The neutral phosphorus vacancy (VP) in Al₂PAs (C2/m) (32-atom cell) was studied in HSE06, where its electronic density of states near the Fermi level (within about 0.4 eV) equals 0.107 states/eV per atom.
A scandium-for-indium substitution (ScIn) in InNi₃N (Pm3̄m) (1 in 8) was studied in SCAN+rVV10, where its electronic density of states near the Fermi level (within about 0.4 eV) equals 0.400 states/eV per atom.